## Ca2W2N5 [C2/m], (110) surface, 14.0 Å film
PET-OMat-S (machine-learned potential) results
surface energy: 0.93 J/m²

## BaAu2InBi [I-4m2], (100) surface, 9.4 Å film
HISS+SOC results
work function: 3.76 eV

## ordered GeSb<sub>2</sub>S<sub>0.5</sub>Te<sub>3.5</sub> [Cm], neutral hydrogen in an interstitial position, 42-atom host supercell, chemical potentials taken from the elemental phases
OFR2 results
remark: doubtful: it includes the strain energy of another functional's geometry
defect formation energy: 0.31 eV

## FeCo5Zn2 [I4/mmm]
GGA-PBEsol results
calculated band gap: 0.00 eV

## Sc<sub>6</sub>IrAg<sub>5</sub> [Cmmm], (010) slab, film 21.4 angstroms in thickness
r²SCAN+D3(BJ)+SOC results
density of states within about 0.2 eV of the Fermi level: 0.731 states/eV per atom

## CoGaGe [P4/nmm], (100) slab, film 5.9 angstroms in thickness
GGA-PBEsol results
work function: 4.87 eV

## Ni<sub>5</sub>Hg [Cmmm]
HSE results
remark: doubtful: the cell isn't fully relaxed
density of states within about 0.4 eV of the Fermi level: 0.312 states/eV per atom
spin polarisation near the Fermi level: -24.96 %
largest spin moment on one atom: 1.022 μB

## VMoFe<sub>2</sub> [P4/mmm]
GGA-PBEsol results
remark: without LO-TO splitting
top optical phonon: 291 cm⁻¹

## Ti2Si5C7 [R3m], N substituting for C (site 6 of 7), 14.3% N
r²SCAN results
calculated gap between filled and empty levels: 0.000 eV

## CaZn<sub>2</sub>AlSi, slab model of the (100) surface, film thickness ca. 12 Å, Miller indices {100} in the underlying tetragonal lattice, Ba substitution at the outermost Ca positions
GGA-PBEsol results
mean distance to the nearest neighbour: 2.600 Å
height between the outermost atoms: 10.86 Å
distance from a replaced site to the nearest atom of the rest of the film: 3.317 Å

## ordered CdS<sub>0.75</sub>Se<sub>0.25</sub> [Cm]
GW (G0W0@HSE06) results
median energy of the optical transitions: 6.851 eV

## Zr2TiN2 [C2/m]
LDA results
calculated band gap: 0.00 eV

## GaNbO<sub>4</sub> [C2/m], sulfur-for-oxygen substitution (site 1 of 4), on 1 of 24 sublattice sites
r²SCAN+D3(BJ) results
substitution energy: 4.13 eV

## CaFe<sub>2</sub>Al<sub>3</sub> [Cmcm], neutral antisite aluminum on the iron sublattice, 24 atoms/cell
r²SCAN results
mean outward shift of the defect site's first shell of neighbours: 0.065 Å
largest shift of a host atom: 0.118 Å

## NdTlSe2 [R-3m], (11-20) surface, 4.2 Å film
PBEsol+SOC results
remark: not the ground state
calculated band gap: 0.00 eV

## NbRhAu [I4mm], (110) slab, film 7.1 angstroms in thickness
r²SCAN results
mean distance to the nearest neighbour: 2.624 Å
distance between the film's outermost nuclei: 5.047 Å
shortest distance between two atoms: 2.497 Å

## Cr<sub>2</sub>MoVO<sub>6</sub> [R3], bismuth-for-chromium substitution (site 2 of 2), on 1 of 8 sublattice sites
r²SCAN results
remark: doubtful: it includes the strain energy of another functional's geometry
substitution energy: 4.37 eV

## NbNi<sub>2</sub>Si<sub>2</sub> [I4/mmm], copper-for-nickel substitution, on 1 of 10 sublattice sites
vdW-DF-cx results
remark: doubtful: it includes the strain energy of another functional's geometry
substitution energy: 0.84 eV

## CdSn<sub>3</sub>Se<sub>4</sub> [R-3m], neutral antisite cadmium on the tin sublattice (site 2 of 2), 32 atoms/cell
HISS results
calculated widest gap near the Fermi level: 0.429 eV
calculated gap between filled and empty levels: 0.429 eV

## Cs<sub>2</sub>BiF<sub>6</sub> [Fm-3m], (110) slab, film 9.9 angstroms in thickness
HSE results
density of states within about 0.2 eV of the Fermi level: 0.365 states/eV per atom

## Mg<sub>4</sub>Rh<sub>5</sub>Ge [P4/mmm]
PET-OMAD-S (machine-learned potential) results
shear modulus (Hill average): 65.53 GPa
Young's modulus (Hill average): 168.9 GPa
elastic constant C11: 214.3 GPa
elastic constant C12: 104.9 GPa
elastic constant C13: 95.75 GPa
elastic constant C33: 184.7 GPa

## SrIr<sub>2</sub>Si<sub>2</sub> [I4/mmm], neutral antisite iridium on the silicon sublattice, 45 atoms/cell
LDA results
density of states within about 0.4 eV of the Fermi level: 0.367 states/eV per atom

## Hg<sub>3</sub>S<sub>2</sub>Te [Cc]
Stillinger-Weber (force field) results
remark: without LO-TO splitting
top optical phonon: 341 cm⁻¹

## ordered MoReS<sub>2.5</sub>Se<sub>1.5</sub> [Pm]
HSE06+D3(BJ) results
energy of formation: -0.66 eV per atom

## HfZr<sub>2</sub>S<sub>6</sub>, antimony-for-hafnium substitution in a sheet, on 1 of 4 sublattice sites
GGA-PBEsol results
work function: 6.12 eV

## GaAl<sub>3</sub>B<sub>4</sub>CN<sub>7</sub> [P1], pair arrangement: intermediate
GGA-PBEsol results
remark: doubtful: the cells may differ in a second way, such as a distortion that only some of them made, so their differences needn't come from the stated change
interaction energy of the pair (negative for attraction): -3.655 eV

## Ga<sub>4</sub>Al<sub>2</sub>N<sub>3</sub>As<sub>3</sub> [R3]
MS1 results
density of states within about 0.4 eV of the Fermi level: 0.128 states/eV per atom

## NiAlS<sub>2</sub> [I-42d], (110) slab, film 7.3 angstroms in thickness
LDA results
density of states within about 0.2 eV of the Fermi level: 0.608 states/eV per atom
spin polarisation near the Fermi level: -21.39 %
largest spin moment on one atom: 0.809 μB

## Y<sub>8</sub>GaAl<sub>2</sub> [P-1], neutral yttrium self-interstitial, 33-atom host supercell, chemical potentials taken from the elemental phases
PET-OMAD-S (machine-learned potential) results
defect formation energy: 1.62 eV

## Ta<sub>2</sub>BSe<sub>2</sub> [R-3m]
LDA (VWN) results
density of states within about 0.2 eV of the Fermi level: 0.353 states/eV per atom

## ordered Hf<sub>0.25</sub>Zr<sub>0.75</sub>S<sub>1.75</sub>Se<sub>0.25</sub> [P3m1], neutral vacant sulfur site (site 1 of 7), 36 atoms/cell
r²SCAN+D3(BJ) results
mean outward shift of the defect site's first shell of neighbours: 0.344 Å
largest shift of a host atom: 0.362 Å

## Ti<sub>2</sub>Mo<sub>3</sub>Si<sub>3</sub> [Ibam], (010) slab, film 9.7 angstroms in thickness
HSE results
density of states within about 0.2 eV of the Fermi level: 0.414 states/eV per atom